Within DFT (r2SCAN), Sr4CoN3 (P-6m2) is found to have a ρ of 3.86 g/cc, an energy relative to competing phases of 231 meV/atom, a cohesive energy of the solid of 3.74 eV atom⁻¹ and an electronic density of states at the Fermi level N(EF) of 0.21 per eV per atom.

Within DFT (r2SCAN), orthorhombic CrZrGe (No. 62) is found to have a formation enthalpy of -0.58 eV atom⁻¹.

The (-111) surface plane of triclinic Al2Ge2O7 (No. 2) was studied in DFT (r2SCAN), where its γ_surf equals 1.34 J/m2.

Within DFT (r2SCAN), rhombohedral TiHfN2 (No. 166) is found to have a magnetic moment of 0.00 μ_B/atom.

Within r2SCAN+U, tetragonal Mo2SbO6 (No. 136) is found to have a bulk modulus K of 226 GPa.

Within DFT (r2SCAN), rhombohedral RbOsB2O6 (No. 148) is found to have a theoretical band gap of 1.21 eV.

trigonal Sn2MgSb2 (No. 164) was studied in r2SCAN+rVV10, where its formation enthalpy equals -0.08 eV atom⁻¹.

Within DFT (r2SCAN), monoclinic VNb4Te4 (No. 8) is found to have a ρ of 7.22 g/cc, an energy relative to competing phases of 43 meV/atom and a cohesive energy of the solid of 4.85 eV atom⁻¹.

monoclinic ScVO5P (No. 15) was studied in r2SCAN+U, where its cell volume per atom equals 11.9 Å^3/atom.

Within r2SCAN+U, monoclinic VMg2O3 (No. 11) is found to have a magnetic moment of 0.00 μ_B/atom.

Within DFT (r2SCAN), rhombohedral ZrLuCN (No. 160) is found to have a cell volume per atom of 13.2 Å^3/atom.

Within DFT (r2SCAN), AgRuTaO5 (P2/m) is found to have a cell volume per atom of 12.9 Å^3/atom.

Within DFT (r2SCAN), tetragonal La2Sr3Sb4 (No. 92) is found to have a formation enthalpy of -1.37 eV atom⁻¹.

Within hybrid DFT (HSE06), orthorhombic InCuO3 (No. 62) is found to have a theoretical band gap of 2.14 eV.

Experimentally, CoTe2 (Pnnm) has a formation enthalpy of -19.5 kcal/mol, or -0.282 eV/atom (measured at 603-723 K, corrected to 298 K with estimated heat capacity change, emf cell). rhombohedral cobalt ditelluride (CoTe2) (No. 166) was studied in r2SCAN+rVV10, where its formation enthalpy equals -0.12 eV atom⁻¹.

Within r2SCAN+U, monoclinic VRu2O4F2 (No. 7) is found to have a cell volume per atom of 11.0 Å^3/atom.